Calculated properties

[r²SCAN-D4/SMD//B3LYP-D4] hydrolytic Si–N scission by the acid H3O⁺(aq) in a SiF3-N(SiH3)2 cluster representing silicon nitride, explicit solvation by 4 further H2O, 1 mol dm⁻³ etchant, by an associative mechanism (remark: this method missed its lab check; probably too high, as the hydronium must stay beside the bond): Gibbs energy of the reactant complex relative to the separated reactants (25 °C) = 30.0 kJ/mol, Gibbs energy of the first transition state relative to the separated reactants (Si-O forms, 25 °C) = 45.2 kJ/mol, Gibbs energy of the first intermediate relative to the separated reactants (adduct, 25 °C) = 32.6 kJ/mol, Gibbs energy of the second transition state relative to the separated reactants (2 H transfers, 25 °C) = 41.3 kJ/mol, Gibbs energy of the second intermediate relative to the separated reactants (adduct, 25 °C) = 21.8 kJ/mol, Gibbs energy of the third transition state relative to the separated reactants (Si-N breaks, 25 °C) = 25.5 kJ/mol
[rev-vdW-DF2] reaction Rh(C2H4)2(acac)* → Rh(C2H4)(acac)* + C2H4* on Rh(111) precovered with 10.2 H per nm², 1.57 nm² cell, acac: acetylacetonate (remark: this method missed its lab check on clean surfaces' barriers; DFT didn't follow the whole path): activation barrier from the adsorbed reactant = 0.54 eV, energy of the transition state relative to the gas-phase reactant = -1.57 eV
[rev-vdW-DF2] SiH2Cl adsorbed on Ru/Si-terminated CsCl-type RuSi(110) precovered with 6.2 CO per nm², A = 0.97 nm²: shortest bond from adsorbate Si to surface Ru = 2.38 Å, shortest bond from adsorbate Si to surface Si = 2.90 Å, shortest bond from adsorbate H to surface Ru = 1.77 Å, longest Si-H bond length within the adsorbate = 1.67 Å, Si-Cl bond length within the adsorbate = 2.09 Å
[PBEsol on r²SCAN geometries] orthorhombic IrSi (iridium monosilicide) [Pnma], Mo diffusion via vacancies, substitutional on the Ir site, paired with an Ir vacancy, b < a < c setting (remark: the same calculation in r2SCAN missed its lab check; an upper bound): activation energy of diffusion at a fixed vacancy concentration = 2.83 eV
[HSE06] C_O with added H near the a-Al2O3/a-In3GaZn2O8 interface, 0.3 Å into the a-Al2O3 from interface 1 (remark: one site in one model): net spin moment (charge state -1) = 0.00 μB
[r²SCAN+rVV10] 3C-SiC(001)-2×1 surface, H-covered apart from the reacting site, band of the bend of SiH bonded to two C and Si (the higher in wavenumber of 2 such; one mode per cell) beside the reacting site before the step C2H2(g) → C2H2* (at the two atoms of one dimer (bare Si and bare Si)), simulation cell of 1.5 nm² (remark: not checked against measurements; less sure, as it couples to atoms that were held): infrared intensity (per cell, field normal to the surface) = 0.0 km/mol
[r2SCAN] tetragonal Ru2Al3 intermetallic [I4/mmm], Ti diffusion via vacancies, replacing aluminum, with an aluminum-site vacancy as its partner: Bader charge of Ti (in the lowest state) = 1.49 e, magnetic moment of Ti (in the lowest state) = 0 μB, relaxation volume (in the lowest state) = -4.1 Å³, shortest Ti-Ru distance (in the lowest state) = 2.65 Å, shortest Ti-Al distance (in the lowest state) = 2.77 Å
[rev-vdW-DF2] solid Al(hmds)2(C7H13N)H (C7H13N has SMILES C1CN2CCC1CC2), molecular solid, space group: P-1, formula units per primitive cell: 2, packing: hypothetical, from the Ga analog: mean Al-N bond length = 1.928 Å, shortest intermolecular H-H contact = 2.08 Å, shortest intermolecular C-H contact = 2.71 Å, shortest intermolecular C-C contact = 3.58 Å